Calculated properties

r2SCAN-D4//ωB97X-D3(BJ) predicts that MoF₂⁺ formation from gas-phase MoF₃ (e⁻ + MoF₃ → MoF₂⁺ + F + 2e⁻) (remark: not checked against measurements) has a reaction threshold energy from thermochemistry at 0 K of 14.36 eV.